DFT (PBEsol) run on MgIn7La4Pt2Li2 (space group P1), -1% isotropic strain within the (001) plane finished: density of states within about 0.4 eV of the Fermi level = 0.620 states/eV per atom, energy relative to the unstrained cell = 1.537 meV/atom, mean in-plane stress, positive in tension = -1.101 GPa
hybrid DFT (HSE06) run on La3TiO4Cl5 (space group Pnma), -1% isotropic strain within the (100) plane finished: mean electron mass = 2.02 m_e